First-principles data

Compound	Symmetry	Case	Method	Remark	Total energy with respect to the P3m1 configuration with 6% unlike-atom pairs [meV atom⁻¹]
Mo2Se3Te	P-3m1	P-3m1 order with 6% unlike pairs	LDA	doubtful: it includes the strain energy of another functional's geometry	1.877